Calculated properties

According to r2SCAN+rVV10, initially bare 4H-SiC(11-20), after adsorbing 1.9 I per nm² (1.07 nm² cell) has an initial-state mean Bader charge of the surface carbon atoms that go on to bond 1 added I of -2.78 e, an average Bader charge on surface C atoms with 1 added I, after surface modification of -2.18 e, a ⟨d(C–Si)⟩ of the intact back bonds before modification for surface C bonded to 1 of the added I atoms of 1.799 Å and a d_bb(C–Si), mean over intact back bonds, after modification, surface C bonded to 1 added I of 1.896 Å.